First-principles data

With HSE06, we obtain for Co on the Si site in sinoite (Si₂N₂O) (charge +1, spin 3, about C1 symmetry, nucleus: Si with 1 O at 1.61 Å and 3 N at 1.71 to 1.76 Å, 3.22 Å from the atom with the most spin, mean of 2 alike) (remark: the isotropic part lacks core polarization) a principal ²⁹Si hyperfine value (smallest in size) of 3.12 MHz, a principal ²⁹Si hyperfine value (middle in size) of 3.99 MHz and a principal ²⁹Si hyperfine value (largest in size) of 4.34 MHz. With HSE06, we obtain for Sc on Si's site next to interstitial O in 4H-SiC [P63mc] (4H polytype, charge 0, spin 1/2, on the quasi-cubic site of Si, about Cs symmetry, nucleus: Si with 1 O at 1.66 Å and 3 C at 1.84 to 1.86 Å, 2.66 Å from the atom with the most spin) (remark: the isotropic part lacks core polarization) a principal ²⁹Si hyperfine value (smallest in size) of -30.1 MHz, a principal ²⁹Si hyperfine value (middle in size) of -30.5 MHz and a principal ²⁹Si hyperfine value (largest in size) of -43.8 MHz. With HSE06, we obtain for the C–Li complex (C_Si–Liᵢ) in α-quartz SiO₂ [P3₂21] (charge 0, spin 1/2, about C1 symmetry, nucleus: Si with 4 O at 1.61 to 1.64 Å, 2.66 Å from the atom with the most spin) (remark: the isotropic part lacks core polarization) a principal ²⁹Si hyperfine value (smallest in size) of -9.96 MHz, a principal ²⁹Si hyperfine value (middle in size) of -10.2 MHz and a principal ²⁹Si hyperfine value (largest in size) of -15.7 MHz. Calculations on the Si–Zr complex (Si_Hf–Zr_Hf) in o-HfO₂ [Pca2₁] (charge -1, spin 1/2, about C1 symmetry, nucleus: Si with 3 O at 1.68 to 1.71 Å, part of the defect and with the most spin) with HSE06 (remark: the electron may be partly the host's own; the isotropic part lacks core polarization) yield a principal ²⁹Si hyperfine value (smallest in size) of -1714 MHz, a principal ²⁹Si hyperfine value (middle in size) of -1715 MHz and a principal ²⁹Si hyperfine value (largest in size) of -1889 MHz.